compound & symmetry & method & lowest optical phonon at the zone centre (negative if imaginary) [cm⁻¹] \\
\hline
AlInCu2Te2Se2 & P1, No. 1 & DFT (r2SCAN) & 58.51 \\